Calculated properties

Compound	Symmetry	System	Functional	Remark	Result
GaSb (F-43m) at a substitutional N doping level of 5.5×10²⁰ cm⁻³ (Sb-site dopant fraction x = 3.12%)	-	periodically arranged neutral impurities, cell dimensions from r2SCAN+rVV10 for the undoped crystal, no spin-orbit interaction	TASK on r²SCAN geometries	not checked against measurements	number of mobile carriers per dopant in the bands of the host 0.00
fragmentation of adsorbed SiHCl₃ into adsorbed SiCl₃ and one hydrogen adatom on the Si-terminated (111) face of C54 TiSi₂ precovered with chlorine at an areal density of 10.3 atoms/nm²	-	lateral cell area: 1.36 nm²	harmonic transition-state theory on r²SCAN+rVV10//rev-vdW-DF2	the same calculation in rev-vdW-DF2 missed its lab check on clean surfaces' barriers; the surface itself rearranges; the layer rearranges into a lower form than its reference; the layer has a lower arrangement that the search missed; the barrier may be too high, as the path starts above the reactants' lowest state; counts from the reactant's rearranged layer; the top may be too high, as its layer is in a higher form than the reactant's; may include a further rebuilding of the surface; a lower path, on which other bonds change too, may exist; may be too fast, as any rise to the separated fragments isn't counted	log10 of the forward rate coefficient in s⁻¹ at 200 °C -7.2; log10 of the forward rate coefficient in s⁻¹ at 300 °C -3.6; log10 of the forward rate coefficient in s⁻¹ at 400 °C -1.2
wurtzite AlN	P6₃mc	vanadium dopant on an Al site, global-minimum configuration found for each charge state	r2SCAN	not checked against measurements	defect relaxation volume in charge state +2 at E_F = E_VBM 1.6 Å3; trace of the relaxation volume tensor for q = +2, E_F at the CBM 15.1 Å3; formation energy shift per percent of tensile biaxial (001) strain, q = +2, at E_F = E_V 143 meV/%; linear coefficient of E_f(ε) for uniaxial stress in the [100] direction, ε > 0 in tension, charge state +2, ε_F at the VBM 51 meV/%
Ge dangling bond back-bonded to two Ge and one O near the Al₂O₃/Ge(001) interface	-	0.9 Å into the Ge from interface 1, the upper (001) face of Ge against Al2O3, total charge 0, reaction: Ge• + HCl → Ge-Cl + H	LC-ωPBE	one path at one site in one model; the released atom ends up bonded, not free; not checked against measurements	initial-state energy relative to the isolated neutral dangling bond and gas-phase HCl 0.60 eV; energy of the transition state with respect to the neutral dangling bond plus free HCl 0.93 eV; energy of the final state with respect to the neutral dangling bond plus free HCl -0.30 eV
TiO₂-terminated tetragonal SrTiO₃(001), initially bare, with 5.0 O per nm² each replaced by 2 Cl	-	reaction O(surface) + 2 HCl(g) → 2 Cl(surface) + H2O(g), A = 1.21 nm² per surface cell	(RPA+rSE)@PBEsol//r²SCAN+rVV10	not checked against measurements; a rebuilt layer, which a real surface needn't reach; rSE may overbind here	ΔE_r averaged over coverage from 0 to this value -1.28 eV
amorphous indium-zinc oxide (2:1 In:Zn)	-	O atom (bonded to 3 In and 1 Zn; 2.80 Å from the defect) at interstitial H (charge +1; as a hydroxyl; nearest metals Zn at 2.4 Å, Zn at 2.5 Å, Zn at 2.5 Å, In at 2.8 Å and Zn at 2.9 Å)	HSE06 on r²SCAN geometries	such values missed their lab check; a learned potential made the glass; the sign means little, as η is near 1	¹⁷O QCC (C_Q) -2.86 MHz
zinc-blende GaAs	-	complex formed by an O dopant on an As site and a Mg dopant on a Ga site (O_{As}–Mg_{Ga}), charge 0, Cs symmetry, atom: the defect's O, with 2 Ga and 1 Mg as neighbours	r2SCAN	-	Einstein frequency along the stiffest axis (all other atoms fixed) 437 cm^-1; second-highest vibrational wavenumber from the single-atom partial Hessian (all other atoms frozen) 434 cm^-1; Einstein-oscillator wavenumber ν̃_E for one atom vibrating along its axis of smallest force constant in an otherwise rigid lattice 249 cm^-1
Ti₂AlC	P6₃/mmc	interstitial Rh atom (Rhᵢ)	optB86b-vdW on r²SCAN geometries	not checked against measurements	dissolution energy of Rh, referenced to bulk Rh -0.16 eV
Ag/Re(0001) (single adatom, B step, triangular microfacet)	-	-	transition-state theory on RPBE with r²SCAN+rVV10's prefactor	the same calculation in r2SCAN+rVV10 missed its lab check on barriers	downhill hop rate across the step edge, per path, 25 °C 8.4e+07 s⁻¹; downhill hop rate across the step edge, per path, 100 °C 5.5e+08 s⁻¹; downhill hop rate across the step edge, per path, 250 °C 4.6e+09 s⁻¹; downhill hop rate across the step edge, per path, 400 °C 1.5e+10 s⁻¹
α-cristobalite SiO₂(101) at a single-silanol coverage of 4.9 groups/nm²	-	etch step (*O)3Si(NH2) + HF(g) + H2O(g) → (*O)2SiF(NH2) + *OH + H2O(g) (HF breaking the Si-O back bond, with H2O as the proton's relay), 1.63 nm² slab model	HSE06-D3(BJ)//r²SCAN+rVV10	r2SCAN+rVV10 missed its lab check on barriers; a better way to the gas may need less; a proton is already shared or passed in the adsorbed state; other bonds change too	overall barrier height (greatest energy of any state above any preceding one, desorption steps included) 1.85 eV
Cl-decorated •Ge≡Ge_3 center in the near-interface region of a GeO₂/Ge(001) stack	-	in the germanium, 0.8 Å away from interface 1	HSE06	one site in one model; the site was built around H, so may be tight; a lower structure may be missing; not checked against measurements	passivation reaction energy referenced to molecular Cl₂ (E_F at Ge mid-gap, negative = exothermic) -1.16 eV; energy of the passivation reaction consuming HCl and liberating 1/2 H₂, for a Fermi level in the middle of the Ge gap (negative values exothermic) -0.18 eV
cubic In₂O₃	-	C dopant on an O site (C_{O}), charge +3, spin 1/2, about C1 symmetry, nucleus: In with 5 O at 2.09 to 2.14 Å, 3.64 Å from the atom with the most spin	PBEsol on HSE06 geometries	this charge is never the stable one; the isotropic part lacks core polarization	Fermi contact hyperfine parameter a of ¹¹⁵In 137 MHz; ¹¹⁵In anisotropic HF coupling A_aniso (A∥ = A_iso + 2A_aniso) 0.83 MHz
monoclinic HfO₂	P2₁/c	complex formed by an interstitial Cu atom and a N dopant on an O site (Cuᵢ–N_{O}), +2 charge state, on the oxygen site with 3 hafnium neighbors between 2.04 and 2.14 Å	r2SCAN	-	Bader partial charge q on one oxygen atom lying 2.9 Å from the defect center -1.36 e; net Bader charge of one oxygen atom located 3.0 Å from the center of the defect, for the lower-valued of 2 kinds of site there -1.36 e; q_Bader(O) for one atom 3.0 Å from the defect center (higher of 2 distinct values at this distance) -1.29 e; Bader partial charge q on one oxygen atom lying 3.1 Å from the defect center -1.30 e; Bader partial charge q on one hafnium atom lying 3.2 Å from the defect center 2.61 e; Bader partial charge q on one hafnium atom lying 3.7 Å from the defect center 2.67 e
SiH3 adsorbed on Si-terminated TaSi2(10-12) precovered with 7.9 CH3 per nm²	-	1.53 nm² cell	rev-vdW-DF2	the surface itself rearranges; the layer has a lower arrangement that the search missed	q_ads (Bader) -0.43 e; work-function difference between the surface with and without the adsorbate 0.03 eV; highest harmonic vibrational frequency of the adsorbate 2052 cm^-1
amorphous Ga-Zn oxide (Ga:Zn = 1:5)	-	Zn atom (bonded to 4 O; 2.46 Å from the defect) at an O vacancy holding two H (charge +2; as one H on metal and a hydroxyl; the missing O was bonded to 1 Ga and 3 Zn; nearest metals Ga at 1.7 Å, Zn at 2.1 Å, Zn at 2.1 Å, Zn at 2.3 Å and Zn at 3.4 Å)	LAK on r²SCAN geometries	such values missed their lab check; a learned potential made the glass	⁶⁷Zn quadrupole coupling C_Q (eQV_zz/h) -23.9 MHz
amorphous In-Ga-Zn oxide (In:Ga:Zn = 1:1:2)	-	O atom (bonded to 2 In, 1 Ga and 1 Zn; 3.91 Å from the defect) at an O vacancy with one H 2.4 Å away (charge -1; as H on metal; the missing O was bonded to 1 In, 1 Ga and 2 Zn; the metals nearest to the vacant site are Zn at 1.5 Å, Zn at 1.6 Å, In at 2.0 Å, Ga at 3.0 Å and Ga at 3.6 Å)	r2SCAN	such values missed their lab check; a learned potential made the glass; it may ionize in a larger cell; metals trap two of the electrons, and in HSE06 such forms are almost never as stable as charge +1; includes a lasting rearrangement of the glass	¹⁷O QCC (C_Q) 2.25 MHz; quadrupolar asymmetry 0.76
Al2O3 on Al0.25Ga0.75N(0001)	-	Al atom (bonded to 4 O at 1.75 to 1.84 Å; 2.2 Å from the defect's centre; 4.1 Å into the amorphous Al2O3 from the interface at the Ga face (0001) of Al0.25Ga0.75N) at an O vacancy (charge +2; 3.6 Å into the amorphous Al2O3 from the interface at the Ga face (0001) of Al0.25Ga0.75N) in a stack	HSE06	one small model of the interface; the glass has partly ordered; includes a wider rearrangement of the stack	ground-state IAO charge of Al 1.38 e
wurtzite BeO	P63mc	P on Be's site, charge +1, no free-carrier scattering, 1e20 defects/cm³, 300 K, relaxation-time approximation	r²SCAN + T-matrix and Boltzmann transport	this method missed its lab check on dopants that give free carriers; the defect's scattering is probably a little low	phonon frequency at 50% cumulative lattice thermal conductivity 10 THz; phonon MFP at 50% thermal conductivity accumulation 29 nm
amorphous indium-gallium oxide (2:1 In:Ga)	-	In atom (bonded to 6 O; 3.23 Å from the defect) at interstitial H (charge -1; as a hydroxyl; nearest metals Ga at 2.6 Å, In at 2.7 Å, In at 2.7 Å, In at 2.8 Å and Ga at 3.0 Å)	r2SCAN	not checked against measurements; a learned potential made the glass; it may ionize in a larger cell; metals trap two of the electrons, and in HSE06 such forms are almost never as stable as charge +1; without the cell's charged background, about 0.2 eV higher per unit of positive charge; with the core hole its sign may differ	initial-state contribution to the In 1s binding energy shift from the average over In atoms in the defect-free film 0.11 eV; initial-state chemical shift of the In 1s XPS binding energy from the same atom's defect-free value -0.09 eV
Cl loss from SiCl₂N(CH₃)₂* to give SiClN(CH₃)₂* and Cl* on the Si-terminated (210) facet of HfSi (axis convention b < c < a)	-	-	harmonic transition-state theory on optB88-vdW//rev-vdW-DF2	the same calculation in rev-vdW-DF2 missed its lab check on barriers	log10 of the forward rate coefficient in s⁻¹ at 200 °C 12.5; log10 of the forward rate coefficient in s⁻¹ at 300 °C 12.5; log10 of the forward rate coefficient in s⁻¹ at 400 °C 12.5; log10 of the reverse reaction rate per site in s⁻¹ at unit coverages and 300 °C 8.7
hydroxylated α-Al2O3(1-102), with 4.1 terminal OH and 4.1 bridging OH per nm², after adsorbing 6.6 HF per nm²	-	A = 1.22 nm² per surface cell	r²SCAN+rVV10	a rebuilt layer, which a real surface needn't reach; the starting surface has a lower form	mean Bader charge before the modification, lifted surface O bonded to 1 H of the added atoms -1.40 e; mean Bader charge on the modified surface, lifted O bonded to 1 added H -1.21 e
wurtzite AlN co-doped with Be (4.17% of cation sites) and Ge (4.17% of cation sites)	-	unstressed, one Al₄₄Be₂Ge₂N₄₈ SQS, +P to −P along the lowest unconstrained path located, 48 f.u. switched	r²SCAN+rVV10	not checked against measurements	polarisation switching barrier 92.6 meV per formula unit
gaseous Sc(NEtMe)2(OH)	-	name: bis(ethylmethylamido)(hydroxo)scandium	ωB97M-V without VV10//ωB97X-D3(BJ)	-	dipole moment 0.70 D
bare β-Ga₂O₃ (010) surface	-	C atom (in C4F5; bonded to F and C, and to O of the surface) of reacted hexafluorobutadiene (split into F (on Ga) and C4F5 (on Ga and O)), coverage = 0.73/nm2	r²SCAN+rVV10	the surface is metastable, as it has a lower form; other products may be lower	bond length d(C-F) 1.30 Å; bond distance R(C–C) 1.49 Å; adsorbate–surface C–O bond length 1.22 Å; height along the surface normal, measured from the adsorbate-free slab's topmost heavy atom 1.1 Å
transition state for O diffusion into Al/Ru-terminated RuAl(110)	-	O coverage 5.3 nm⁻² (4 per cell), least strongly bound atom between its lowest-energy surface and subsurface (depth ≤ 2.15 Å) sites, others stay on the surface	rev-vdW-DF2	-	lower frequency of the two O modes orthogonal to the reaction coordinate in a rigid host 422 cm^-1; higher of the two O vibrational frequencies perpendicular to the path (host atoms fixed) 580 cm^-1
bare Ta(110)	-	ordered monolayer of the amine C12H27N (R-NH2 → RNH2*, R = dodecyl), 3.72 molecules per nm², 2 per cell	optB88-vdW on rev-vdW-DF2 geometries	not checked against measurements	per-molecule reaction energy ΔE_r (from the uncoated surface and gaseous reactant, ΔE_r < 0 favorable) -2.38 eV
Sc-doped Rh(110) (one substitutional dopant, site 1.2 Å below the surface)	-	-	r²SCAN+rVV10 on rescaled rev-vdW-DF2 geometries	the same calculation in rev-vdW-DF2 missed its lab check on pure metals; reference state: run without spin, though it may be magnetic	energy of segregation from the corresponding site 5.2 Å deep to this site (negative if favorable) -0.39 eV
CN adsorbed on Al-terminated Ni2Al3(10-11)	-	-	r²SCAN+rVV10//rev-vdW-DF2	the same calculation in rev-vdW-DF2 missed its lab check	E_form (ref. CH₄(g), NH₃(g), H₂(g)) 1.93 eV
TiAl3	I4/mmm	Y migration by the vacancy mechanism, on Al's site, paired with a vacancy of Al	optB86b-vdW on r²SCAN geometries	the same calculation in r2SCAN missed its lab check	activation energy of diffusion at a fixed vacancy concentration 0.92 eV
bare rutile SnO₂(110)	-	ordered monolayer of the phosphonic acid C12H11O3P (R-PO(OH)2 → RPO3H* + H*, R = biphenyl-4-yl, H* on a surface anion), 2.33 molecules per square nanometre, with 1 in the computational cell	BEEF-vdW on rev-vdW-DF2 geometries	this kind of calculation missed its lab check; sensitive to the slab's thickness; such changes were mostly too negative; protons moved, so the layer isn't quite the equation's product; may be far off, as the layer closes the slab's gap	work function change upon coating (vacuum level shift, no band bending) -0.87 eV
breaking of the Mo-O bond in a cluster model of MoO₃, MoO₂(OH)-OMoO₂OH, on reaction with HF₂⁻ in the aqueous phase	-	4 additional explicit waters, etchant concentration 1 mol/L, via initial coordination of the entering group to the metal	r²SCAN-D4/SMD//B3LYP-D4	this method missed its lab check; the change with temperature is unreliable; the metal has fewer neighbors than in many solids, so may react far more easily than its film; the metal may hold too few waters; ωB97M-V's barriers on metals are below measured ones; forms with a further bridge, which can be much lower, were left out	per-bond log10 TST rate (rate in s⁻¹) for 1 M etchant at T = 80 °C 8.7
monoclinic ZrO2	P21/c	Ga on Zr's site, charge +2, spin 3/2, about C1 symmetry, nucleus: O with 3 Zr at 2.06 to 2.14 Å, 4.72 Å from the atom with the most spin	HSE06	a lower, rearranged state exists	isotropic ¹⁷O hyperfine constant A_iso -3.00 MHz; ¹⁷O anisotropic HFCC A_aniso (A∥ = A_iso + 2A_aniso) -3.62 MHz; nuclear quadrupole coupling constant of ¹⁷O -0.56 MHz; η_EFG 0.73; local spin population from Voronoi analysis 0.063 electrons; integrated s spin density inside the atomic PAW sphere 0.002 electrons